First-principles data

[DFT (r2SCAN)] am-InGaZnO4, O atom (bonded to 3 In and 1 Ga; 3.05 Å from the defect) at an O vacancy holding one H (charge -1; as H on metal; the missing O was bonded to 1 In and 3 Zn; nearest metals In at 1.4 Å, Zn at 2.2 Å, Zn at 2.4 Å, Zn at 3.0 Å and In at 3.2 Å) (remark: such values missed their lab check; a learned potential made the glass; metals trap two of the electrons, and in HSE06 such forms are almost never as stable as charge +1; includes a lasting rearrangement of the glass): ¹⁷O C_Q = -2.66 MHz, quadrupolar asymmetry parameter η_Q = 0.08